Simulation summary

Compound, Space group, System, Theory, Density of states within about 0.4 eV of the Fermi level [states/eV per atom], Spin polarisation near the Fermi level [%], Net spin moment of the cell [μB], Largest spin moment on one atom [μB]
VPd3, Pm-3m, "Bi substituting for Pd, 1 in 24", r²SCAN, 0.725, 66.65, 15.13, 1.972